hexagonal Nb1 P1 [P-6m2] / r²SCAN (remark: doubtful: it includes the strain energy of another functional's geometry) / energy relative to the I41md phase 8.24 meV atom⁻¹